DFT results

r²SCAN ΔSCF on r²SCAN+rVV10 geometries run on hydroxyl-covered monoclinic HfO2(-111) with OH densities of 2.3 nm⁻² (terminal) and 2.3 nm⁻² (bridging), C atom (in C12H30N4W; bonded to 3 H and C; 2.4 Å above the adsorbate-free surface's top heavy atom; one of 3 alike) of reacted W(NtBu)2(NMe2)2 (turned into C12H31N4OW (with OH from the slab, on Hf and O)), adsorption density 0.57 nm⁻² (remark: not checked against measurements; other products may be lower) finished: core-level C 1s binding-energy shift (relative to C bonded to 3 H and C in gaseous W(NtBu)2(NMe2)2) = -0.55 eV, initial-state part of the C 1s shift (relative to C bonded to 3 H and C in gaseous W(NtBu)2(NMe2)2) = 0.36 eV, final-state (screening) part of the C 1s shift (relative to C bonded to 3 H and C in gaseous W(NtBu)2(NMe2)2) = -0.91 eV
HSE06 ΔSCF on r²SCAN+rVV10 geometries run on hydroxylated alpha-phase Al2O3 (0001) with 15.3 × 10¹⁴ bridging OH groups per cm², C atom (in C6H17HfN2O; bonded to 3 H and N; one of 2 alike) of the adsorbed product of the step O-Hf(NEtMe)3* + H2O → O-Hf(NEtMe)2(OH)* + HNEtMe (earlier: Hf(NEtMe)4 binds at O-H and loses NEtMe as HNEtMe), adsorption density 0.73 nm⁻² (remark: not checked against measurements; the product may have lower forms) finished: core-level C 1s binding-energy shift (relative to C bonded to 3 H and N in gaseous Hf(NEtMe)4, a mean over 4 such atoms) = -1.32 eV
HSE06 ΔSCF on r²SCAN+rVV10 geometries run on SiO2 (amorphous, 4.1 surface OH per nm²), C atom (in a molecule with no bond to the surface; bonded to 3 H and N; one of 4 alike) of intact adsorbed Zr(NEtMe)4, adsorption density 0.69 nm⁻² (remark: not checked against measurements; one small patch, and a learned potential made the glass; the surface is metastable, as it has a lower form; at best metastable, as a reacted form is lower) finished: core-level C 1s binding-energy shift (relative to C bonded to 3 H and N in gaseous Zr(NEtMe)4, a mean over 4 such atoms) = 0.26 eV
RPBE ΔSCF on r²SCAN+rVV10 geometries run on clean Ru(0001), C atom (bonded to H, 2 C and Mo; C-C 1.39 to 1.42 Å, C-Mo 2.40 Å; one of 5 alike) of intact adsorbed Mo(C6H6)2, adsorption density 0.99 nm⁻² (remark: not checked against measurements; partly dissociated, with a bond stretched by over 18%; at best metastable, as a reacted form is lower; a charge-transfer final state, so the main line may lie higher) finished: core-level C 1s binding-energy shift (relative to C bonded to H, 2 C and Mo in gaseous Mo(C6H6)2, after adding the adsorbate-free surface's work function) = -0.21 eV
PBEsol ΔSCF on r²SCAN+rVV10 geometries run on clean Ir(111), C atom (in a molecule with no bond to the surface; bonded to H, N and 2 C; one of 2 alike) of intact adsorbed SiH3(NiPr2), adsorption density 0.98 nm⁻² (remark: not checked against measurements; at best metastable, as a reacted form is lower) finished: core-level C 1s binding-energy shift (relative to C bonded to H, N and 2 C in gaseous SiH3(NiPr2), after adding the adsorbate-free surface's work function) = -1.15 eV
HSE06 ΔSCF on r²SCAN+rVV10 geometries run on hydroxylated monoclinic ZrO2(-111) surface (4.5 bridging OH/nm²), C atom (in CH3AlCl; bonded to 3 H and Al) of the adsorbed product of the step O-H* + AlMe2Cl → O-AlMeCl* + CH4, adsorption density 0.75 nm⁻² (remark: not checked against measurements; the product may have lower forms) finished: core-level C 1s binding-energy shift (relative to C bonded to 3 H and Al in gaseous AlMe2Cl) = -1.70 eV
r²SCAN ΔSCF on r²SCAN+rVV10 geometries run on β-Si3N4(0001):F,NH (6.0 and 6.0 nm⁻²), C atom (bonded to 3 H and O; one of 4 alike) of intact adsorbed Hf(OMe)4, adsorption density 0.67 nm⁻² (remark: not checked against measurements; at best metastable, as a reacted form is lower) finished: core-level C 1s binding-energy shift (relative to C bonded to 3 H and O in gaseous Hf(OMe)4) = -0.69 eV, initial-state part of the C 1s shift (relative to C bonded to 3 H and O in gaseous Hf(OMe)4) = 0.23 eV, final-state (screening) part of the C 1s shift (relative to C bonded to 3 H and O in gaseous Hf(OMe)4) = -0.92 eV
PBEsol ΔSCF on r²SCAN+rVV10 geometries run on InGaZnO4 (amorphous, bare surface), C atom (in C2H6N; bonded to 3 H and N; one of 2 alike) of reacted ZrCp(NMe2)3 (split into C9H17N2Zr (on O and Zn) and C2H6N (on Ga)), adsorption density 0.86 nm⁻² (remark: not checked against measurements; one small patch, and a learned potential made the glass; other products may be lower) finished: core-level C 1s binding-energy shift (relative to C bonded to 3 H and N in gaseous ZrCp(NMe2)3) = 0.16 eV
PBEsol ΔSCF on r²SCAN+rVV10 geometries run on pristine β-Ga2O3(010), C atom (bonded to 3 H and N; one of 4 alike) of intact adsorbed SiMe2(NMe2)2, adsorption density 0.73 nm⁻² (remark: not checked against measurements; the surface is metastable, as it has a lower form; at best metastable, as a reacted form is lower) finished: core-level C 1s binding-energy shift (relative to C bonded to 3 H and N in gaseous SiMe2(NMe2)2) = 0.94 eV
PBEsol ΔSCF on r²SCAN+rVV10 geometries run on hydroxylated wurtzite ZnO(0001), with 5.6 bridging OH per nm², C atom (bonded to 2 H, C and Zn, and to Zn of the surface) of intact adsorbed ZnEt2, coverage 0.92 per nm² (remark: not checked against measurements; the slab has an unscreened polarization field; at best metastable, as a reacted form is lower; a bond of the surface opens) finished: core-level C 1s binding-energy shift (relative to C bonded to 2 H, C and Zn in gaseous ZnEt2) = -1.85 eV
PBEsol ΔSCF on HSE06 geometries run on SiO2 on (11-20)-oriented SiC (4H polytype), C atom (bonded to 3 Si at 1.77 to 1.79 Å; 2.2 Å from the defect's centre; 0.7 Å into the 4H-SiC from the interface) at a Si vacancy with added 2 H (charge -2; 2.2 Å into the 4H-SiC from the interface) in a stack (remark: atoms' shifts narrowly missed their lab check; one small model of the interface) finished: core-level C 1s binding-energy shift (relative to the same atom without the defect) = -2.52 eV, initial-state part of the C 1s shift (relative to the same atom without the defect) = -2.40 eV, final-state (screening) part of the C 1s shift (relative to the same atom without the defect) = -0.12 eV
r²SCAN ΔSCF on r²SCAN+rVV10 geometries run on clean anatase-TiO2(101) slab, C atom (bonded to 2 H, O and C) of intact adsorbed EtOH, adsorption density 0.86 nm⁻² (remark: not checked against measurements) finished: core-level C 1s binding-energy shift (relative to C bonded to 2 H, O and C in gaseous EtOH) = -0.18 eV, initial-state part of the C 1s shift (relative to C bonded to 2 H, O and C in gaseous EtOH) = 1.15 eV, final-state (screening) part of the C 1s shift (relative to C bonded to 2 H, O and C in gaseous EtOH) = -1.33 eV
HSE06 ΔSCF on r²SCAN geometries run on 4H-SiC (P63mc), Ti on Si's site next to interstitial F, 4H polytype, charge -1, on the Si site with 4 C at 1.89 to 1.90 Å, atom: C with 3 Si at 1.83 to 1.89 Å, 1 Ti at 2.06 Å and 1 F at 2.33 Å, 2.1 Å from the defect (remark: such values missed their lab check) finished: core-level C 1s binding-energy shift (relative to the same site in the perfect crystal) = -0.96 eV, core-level C 1s binding-energy shift (relative to the mean over C's sites in the perfect crystal) = -0.99 eV
PBEsol ΔSCF on r²SCAN+rVV10 geometries run on Si(100)-(2×1):H,OH with one of each on every dimer and all OH along the same edge of the row, C atom (in C12H31MoN4; bonded to 3 H and N; C-N 1.46 Å; one of 2 alike) of reacted Mo(NtBu)2(NMe2)2 (turned into C12H31MoN4 (with H from the slab, on O)), adsorption density 0.42 nm⁻² (remark: not checked against measurements; the surface is metastable, as it has a lower form; other products may be lower) finished: core-level C 1s binding-energy shift (relative to C bonded to 3 H and N in gaseous Mo(NtBu)2(NMe2)2) = -1.24 eV
RPBE ΔSCF on r²SCAN+rVV10 geometries run on bare TiN(100), C atom (bonded to 3 H and C) of intact adsorbed RuCpEt(CO)2, coverage 0.86 per nm² (remark: not checked against measurements; the hole is probably overscreened in this small cell) finished: core-level C 1s binding-energy shift (relative to C bonded to 3 H and C in gaseous RuCpEt(CO)2, after adding the adsorbate-free surface's work function) = -1.95 eV